DFT results

With DFT (PBE), we obtain for Y-site Zr (Zr_Y) (8-fold site) in Y3TaO7 (yttrium tantalum oxide) (space group Cmcm, #63) (doped with 8.33% zirconium) a lattice constant a of 7.422 Å, a lattice constant b of 10.55 Å, a lattice constant c of 7.443 Å, a mean distance from the doped site to its 8 nearest neighbours of 2.341 Å and a change in volume per atom of -1.346 %.